Computed values

conversion of one MoO2Br2(g) with 3 CH3CH(CH3)OH(g) to Mo(s), releasing 3 CH3C(CH3)O(g), 2 HBr(g) and 2 H2O(g)
functional: ωB97M-V with measured sublimation enthalpies
remark: this method missed its lab check
enthalpy of reaction at 298 K: 0.71 eV

reaction Ru(tmm)(CO)3(g) + 2 N2H4(g) → Ru(s) + 4 HCN(g) + 3 CO(g) + 5 H2(g), tmm: trimethylenemethane
functional: ωB97M(2) with measured sublimation enthalpies
remark: the same calculation in ωB97M-V missed its lab check
enthalpy of reaction at 298 K: 4.66 eV

reaction Rh(C2H4)2(acac)(g) + 5/2 H2(g) → Rh(s) + 2 C2H4(g) + 2 CO(g) + 3 CH4(g), acac: acetylacetonate
functional: ωB97M(2) with measured sublimation enthalpies
remark: the same calculation in ωB97M-V missed its lab check
enthalpy of reaction at 298 K: -0.80 eV

reaction Ir(C2H4)2(acac)(g) + 35/4 O2(g) → Ir(s) + 7 CO2(g) + 2 CO(g) + 4 H2(g) + 7/2 H2O(g), acac: acetylacetonate
functional: CCSD(T) with measured sublimation enthalpies
enthalpy of reaction at 298 K: -37.28 eV